Within r2SCAN on HSE06 geometries, a hafnium–lithium defect pair (Hf_Si–Li_i) in α-quartz SiO2 in P3221, #154 (charge 0, spin 1/2, about C2 symmetry, nucleus: Li with 4 O at 1.82 to 1.98 Å and 1 Si at 2.57 Å, part of the defect, 2.9 Å from the atom with the most spin) (remark: this charge is never the stable one) is found to have a ⁷Li isotropic hyperfine coupling constant of 10.2 MHz, an axial component b of the ⁷Li hyperfine tensor (A∥ = A_iso + 2b) of 0.64 MHz, a ⁷Li quadrupolar coupling constant C_Q of -0.14 MHz and a net spin within the atom's Voronoi cell of 0.008 electrons.